According to GW (G₀W₀@PBE), YScSi2O7 in C2 (+0.8% biaxial strain in the (100) plane) has a calculated smallest direct gap of 7.731 eV.